cubic perovskite AgNiF3 by hybrid DFT (HSE06) (remark: doubtful) -> hole effective mass (harmonic mean over directions) 5.900 m_e
Zn2HgSe3 [#1], with the lattice vectors of Zn2HgS3 by DFT (PBEsol) -> hole effective mass (harmonic mean over directions) 0.391 m_e
CIN [#160] by HSE06+D3 (remark: doubtful) -> hole effective mass (harmonic mean over directions) 2.029 m_e
C26H34N4 [#2], under 2 GPa pressure by rVV10 -> hole effective mass (harmonic mean over directions) 1.332 m_e
monoclinic AlNbO4, +1.5% [010] uniaxial strain by WC (remark: doubtful) -> hole effective mass (harmonic mean over directions) 3.089 m_e
Li2SrGeSe4 [#121], under 0.5 GPa pressure by SCAN -> hole effective mass (harmonic mean over directions) 0.636 m_e
Sn4TeS7 [P3m1], +3% biaxial strain in the (0001) plane by r2SCAN+D3(BJ) (remark: doubtful) -> hole effective mass (harmonic mean over directions) 4.213 m_e
rhombohedral BiAlO3 [R3c] by DFT (PBEsol) -> hole effective mass (harmonic mean over directions) 1.572 m_e
C9H4Cl3IO [P-1], at 6 GPa by r2SCAN+D3(BJ)-ATM -> hole effective mass (harmonic mean over directions) 1.984 m_e
CH4N2S [#14], under 4 GPa pressure by vdW-DF-C09 -> hole effective mass (harmonic mean over directions) 1.868 m_e
C13H11Br2N2Sb [Cm], +2% biaxial strain in the (001) plane by DFT (PBEsol) (remark: doubtful) -> hole effective mass (harmonic mean over directions) 8.851 m_e
chalcopyrite ZnSiP2, under biaxial strain of -1.6% in the (001) plane by DFT (r2SCAN) -> hole effective mass (harmonic mean over directions) 0.289 m_e, strain-induced change in total energy 4.702 meV atom⁻¹, mean in-plane stress σ∥ (positive = tensile) -2.543 GPa [measured: unstrained ZnSiP2 (I-42d): hole mass 0.4 m_e]
Zn3SSeTe [#44], +1.5% [010] uniaxial strain by DFT (r2SCAN) -> hole effective mass (harmonic mean over directions) 0.298 m_e, strain-induced change in total energy 1.271 meV atom⁻¹, uniaxial normal stress (compression negative) 1.194 GPa
cubic K2SnI6 by DFT (r2SCAN) (remark: doubtful) -> hole effective mass (harmonic mean over directions) 0.863 m_e
CuCdGaS3 [#9], P1 ordering, 71% unlike pairs by AM05 (remark: doubtful) -> hole effective mass (harmonic mean over directions) 0.327 m_e
C4H12CuN2O4 [#14], under 1 GPa pressure by mTASK (remark: doubtful: the run may have ended in a false, metastable or unconverged electronic or spin state) -> hole effective mass (harmonic mean over directions) 5.557 m_e, largest atomic spin magnetic moment 0.636 μB
Pb8SSe7 [#187] by MS1 -> hole effective mass (harmonic mean over directions) 0.242 m_e
MoTe2 [#187], under 2 GPa pressure by AK13 (remark: doubtful) -> hole effective mass (harmonic mean over directions) 1.873 m_e
Sr2TaNbN2O4 [#103] by r2SCAN+rVV10 (remark: doubtful) -> hole effective mass (harmonic mean over directions) 0.536 m_e
CsKPdSi2 [#156], with the lattice vectors of CsRbPdSi2 by DFT (PBEsol) (remark: doubtful) -> hole effective mass (harmonic mean over directions) 0.521 m_e
Zn2SnSiP4 [#82] by DFT (LDA) -> hole effective mass (harmonic mean over directions) 0.226 m_e, Voigt–Reuss–Hill shear modulus 48.53 GPa, modulus of elasticity (Hill average) 123.1 GPa, C11 132.9 GPa, C12 65.60 GPa
GaCl2 [#8] by DFT (r2SCAN) -> hole effective mass (harmonic mean over directions) 0.852 m_e
wurtzite BP [P63mc], +4.5% shear strain between [1-100] and [11-20] by rSCAN -> hole effective mass (harmonic mean over directions) 0.340 m_e, strain-induced change in total energy 13.73 meV atom⁻¹, shear stress τ 8.392 GPa
Mg6SnO8 [#225] by DFT (r2SCAN) (remark: doubtful) -> hole effective mass (harmonic mean over directions) 1.582 m_e
KMg4PAs2 [P4/mmm] by OFR2 -> hole effective mass (harmonic mean over directions) 0.635 m_e
C7H4NiO2S7 [#15], under 2 GPa pressure by DFT (r2SCAN) -> hole effective mass (harmonic mean over directions) 4.097 m_e
Zn3STe2 [#156], +1% [1-100] uniaxial strain by DFT (PBEsol) (remark: doubtful: the gap is so narrow that the bands may be inverted) -> hole effective mass (harmonic mean over directions) 0.222 m_e
K2CaPbI6 [#225] by DFT (r2SCAN) (remark: doubtful) -> hole effective mass (harmonic mean over directions) 1.098 m_e
Pb6CdSnTe8 [P2/m] by DFT (r2SCAN) (remark: doubtful) -> hole effective mass (harmonic mean over directions) 0.095 m_e
Ca8Bi3PO2 [#38] by DFT (r2SCAN) -> hole effective mass (harmonic mean over directions) 0.272 m_e
MgHg2Zn3Te6 [Pmm2] by GLLB-SC -> hole effective mass (harmonic mean over directions) 0.198 m_e
K2TaNbO6 [#8] by hybrid DFT (HSE06) (remark: doubtful) -> hole effective mass (harmonic mean over directions) 1.633 m_e